formula & symmetry & system & theory & remark & maximum zone-center phonon frequency (no LO-TO splitting) [cm-1] & measured \\
\hline
PdNi3 & Cmmm & - & DFT (PBEsol) & without LO-TO splitting & 301 & - \\
GaIn$_3$SSe$_3$ & P3m1 & (0001)-plane biaxial strain: -3% & r2SCAN+rVV10 & without LO-TO splitting & 303 & - \\
Al$_2$LuO$_6$Y & I$\bar{4}$2m & 20 GPa & DFT (r2SCAN) & without LO-TO splitting & 894 & - \\
LiMg2Pt & Fm-3m & +1% biaxial strain in the (001) plane, other dimensions held & PET-OMAD-S (machine-learned potential) & without LO-TO splitting & 350 & - \\
rutile O$_2$Ti & - & under uniaxial strain of -0.8% in the [001] direction & DFT (PBE) & without LO-TO splitting & 771 & unstrained O2Ti (rutile, P42/mnm): highest zone-centre phonon = 826 cm⁻¹ (B2g, highest Raman-active mode) \\
LiAg2Cd & Fm-3m & - & DFT (PBE) & without LO-TO splitting & 282 & - \\
CuLi$_2$Sb & Fm$\bar{3}$m & constrained to the NaLi$_2$Sb lattice & MACE-MPA-0 (machine-learned potential) & without LO-TO splitting & 247 & - \\
BaFeSTe & Pmm2 & - & PET-OMat-S (machine-learned potential) & doubtful: it relaxed to a cell whose proportions differ from the given one's by over 8%; without LO-TO splitting & 347 & - \\